Tl3AgI5 (P-62c); r2SCAN+rVV10; E above hull: 0.0 meV atom⁻¹; cohesive energy: 2.51 eV/atom; crystal density: 7.22 g/cm³; DFT+SOC formation energy: -0.509 eV/atom
Ag2AuTe5 (C2/m); r2SCAN+rVV10; 11 component of the elastic stiffness tensor in Voigt notation: 115 GPa; 12 component of the elastic stiffness tensor in Voigt notation: 36.4 GPa; 13 component of the elastic stiffness tensor in Voigt notation: 34.9 GPa; 22 component of the elastic stiffness tensor in Voigt notation: 114 GPa; 23 component of the elastic stiffness tensor in Voigt notation: 32.5 GPa; 33 component of the elastic stiffness tensor in Voigt notation: 120 GPa
Cl6 Cs1 Cu1 V1 (C2, no. 5); r2SCAN+U+rVV10; magnetic polarization J: 0.044 T
Cr1 Te6 Ti2 (C2/m, no. 12); r2SCAN+rVV10; modulus of elasticity in shear: 18.3 GPa; Young modulus: 46.4 GPa; transverse contraction ratio: 0.27; crystal density: 6.24 g/cm³; bulk modulus of elasticity: 30.6 GPa; universal anisotropy: 1.5
HfCrAl (Imma); DFT-r2SCAN (remark: With all its spins parallel, the crystal lies 251 meV per spin above this order in r2SCAN, which is far more than in the model. So its spins don't follow the model, and none of these values can be relied on); mean combined spin moment of each Cr atom and the polarization it induces: 11.89 μ_B
NiGaAl (Pnma); DFT-r2SCAN; mean Bader basin volume V_Bader of Ni: 17.9 Å3; mean Bader basin volume V_Bader of Ga: 17.6 Å3; mean Bader basin volume V_Bader of Al: 8.4 Å3
Ba1 Ni1 Zn11 (C2/m, no. 12); DFT-r2SCAN; abs. cross section per particle volume (small sphere in water, 400–700 nm): 11 μm²/μm³; abs. cross section per particle volume (small sphere in water, 700–1350 nm): 3.4 μm²/μm³
C5H5AgN2O4 (C2/c, no. 15); r2SCAN+rVV10; formation enthalpy: -0.25 eV/atom